scalar-relativistic r2SCAN gives an isolated pair of neutral Al and Sc atoms (lowest electronic state found, spin-unrestricted) a number of spin-up minus spin-down electrons with the atoms 1 Å apart of 4, a number of spin-up minus spin-down electrons with the atoms 1.2 Å apart of 0.00, a number of spin-up minus spin-down electrons with the atoms 1.3 Å apart of 0.00, a number of spin-up minus spin-down electrons with the atoms 1.4 Å apart of 0.00, a number of spin-up minus spin-down electrons with the atoms 1.5 Å apart of 0.00 and a number of spin-up minus spin-down electrons with the atoms 1.6 Å apart of 0.00.